Simulation summary

1. Sn2GeSiO8 [Imm2, #44], neutral F interstitial, 36-atom simulation cell: r²SCAN net spin magnetization integrated over the cell 1 μB, maximum local spin moment 0.542 μB
2. Au7InSn2Sb2 [Fmmm]: r²SCAN DOS within ~0.4 eV of E_F 0.415 states/eV per atom
3. CdAg5Al10 [Cm, #8], widely separated impurity pair: r²SCAN DOS within ~0.4 eV of E_F 0.321 states/eV per atom
4. Mg2TaN3 [C2/m, #12], (010) surface plane, slab thickness = 9.2 Å: DFT-LDA electron affinity χ 4.09 eV
5. Hf4NbN5 [I4/m, #87], neutral N monovacancy (next to 5 Hf and 1 Nb), 30-atom simulation cell: PBEsol+DMFT largest screened d-shell local moment in the paramagnetic phase 0.123 μB, largest instantaneous d-electron local moment 1.640 μB
6. Nb3V2N5 [P-6m2, #187]: HSE12s DOS within ~0.4 eV of E_F 0.074 states/eV per atom
7. Li7AuN2 [Cmmm], neutral Li vacancy (12-fold site), 40-atom cell: HSE calculated max. energy gap near E_F 0.204 eV, calculated energy gap between occupied and unoccupied states 0.204 eV, net spin magnetization integrated over the cell 1 μB, maximum local spin moment 0.471 μB
8. ZrPtIn5 [P4/mmm, #123], Al dopant on an In site (11-fold site), sublattice concentration 1/20: r²SCAN DOS within ~0.4 eV of E_F 0.410 states/eV per atom
9. PbSnSTe [P21/m], (010) surface, 8.6 Å film: HSE12 calculated smallest valence-to-conduction band gap at the same k-point 1.853 eV
10. Ni2Ge [P63/mmc], As substituting for Ge, 1 in 12: BEEF-vdW DOS within ~0.4 eV of E_F 0.621 states/eV per atom
11. LaCoPdSb2 [P4/nmm, #129], (110) surface plane, slab thickness = 9.0 Å: r²SCAN average nearest-neighbor distance ⟨d_NN⟩ 2.653 Å, extent of the slab's atomic coordinates along the surface normal 7.344 Å, shortest interatomic distance d_min 2.448 Å
12. Pd3Au2In2 [R-3m, #166], neutral Pd monovacancy (14-fold site), 28-atom simulation cell: HSE DOS within ~0.4 eV of E_F 0.288 states/eV per atom
13. Hf3Ti2Ge3 [P63/mcm, #193], Si dopant on a Ge site, sublattice concentration 1/12: r²SCAN+SOC DOS within ~0.4 eV of E_F 0.524 states/eV per atom
14. Li2TiN2 [P-3m1, #164]: GAM ΔE_f -0.56 eV atom⁻¹
15. SrCaTe4 [P4/nbm, #125], (100) surface plane, slab thickness = 10.3 Å: DFT-LDA ionization potential (IP) 5.02 eV
16. MgPb4Se5 [C2/m, #12], (010) surface plane, slab thickness = 8.4 Å: HSE calculated smallest valence-to-conduction band gap at the same k-point 2.096 eV
17. Nb5Te [Cmmm, #65], (010) surface plane, slab thickness = 13.7 Å: GGA-PBEsol E_surf 2.93 J/m^2
18. Co2AlSi2 [P-3m1, #164], Ir dopant on a Co site, sublattice concentration 1/18: optB86b-vdW DOS within ~0.4 eV of E_F 0.328 states/eV per atom
19. In3AlN4 [Amm2, #38], neutral In monovacancy (site 2 of 2), 32-atom simulation cell: DD-RSH-CAM calculated max. energy gap near E_F 1.010 eV, calculated energy gap between occupied and unoccupied states 1.010 eV, net spin magnetization integrated over the cell 3 μB, maximum local spin moment 0.716 μB
20. SrMgPdGe2 [I-4m2, #119], Ag dopant on a Pd site, sublattice concentration 1/5: GGA-PBEsol DOS within ~0.4 eV of E_F 0.317 states/eV per atom
21. rhombohedral CrCl3, 2D sheet, 1 layer thick: vdW-DF-cx (remark: doubtful) effective mass of electrons 3.29 m0
22. CuAl2-type FeGe2, Cr dopant on a Fe site, sublattice concentration 1/8: GGA-PBEsol DOS within ~0.4 eV of E_F 0.578 states/eV per atom, spin polarization around the Fermi energy -19.31 %, maximum local spin moment 1.340 μB
23. cubic Rb2HgC4N4, B dopant on a C site, sublattice concentration 1/16: HSE cell length a 9.412 Å, c lattice constant 13.35 Å, mean distance between the dopant and the closest atom 1.265 Å, ΔV_atom/V_atom 0.222 %
24. TaAl7 [Fm-3m, #225], neutral Al on the Ta site, 64-atom simulation cell: r²SCAN DOS within ~0.4 eV of E_F 0.527 states/eV per atom